amorphous In-Zn oxide (In:Zn = 5:1), metal atom (of those within 4 Å) whose 1s level changes most at an O vacancy (charge +2) by HSE06 on r2SCAN geometries (remark: such values missed their lab check; a learned potential made the glass; some sites include a lasting rearrangement of the glass) → arithmetic mean of the unsigned ⁶⁷Zn quadrupole couplings C_Q (eQV_zz/h) at 6 such zinc sites 37.6 MHz, ⁶⁷Zn NMR quadrupolar coupling magnitude abs(C_Q), lowest of 6 Zn sites 25.4 MHz, ⁶⁷Zn NMR quadrupolar coupling magnitude abs(C_Q), highest of 6 Zn sites 55.4 MHz, 1σ scatter of absolute ⁶⁷Zn C_Q values over 6 sites occupied by Zn 10.0 MHz
amorphous gallium-zinc oxide (1:2 Ga:Zn), nearest metal to an H on metal at an O vacancy holding one H (charge -1; with two electrons trapped on metals) by r²SCAN (remark: such values missed their lab check; a learned potential made the glass; some sites may ionize in a larger cell; some sites include a lasting rearrangement of the glass; most sites are probably less stable than at charge +1) → arithmetic mean of the unsigned ⁶⁷Zn quadrupole couplings C_Q (eQV_zz/h) at 13 such zinc sites 25.3 MHz, ⁶⁷Zn NMR quadrupolar coupling magnitude abs(C_Q), lowest of 13 Zn sites 7.1 MHz, ⁶⁷Zn NMR quadrupolar coupling magnitude abs(C_Q), highest of 13 Zn sites 56.0 MHz, 1σ scatter of absolute ⁶⁷Zn C_Q values over 13 sites occupied by Zn 13.1 MHz, mean absolute ⁷¹Ga quadrupolar coupling constant C_Q over 10 sites where that atom is Ga 21.8 MHz, smallest magnitude of the ⁷¹Ga quadrupole coupling constant C_Q over 10 sites where the metal is Ga 11.6 MHz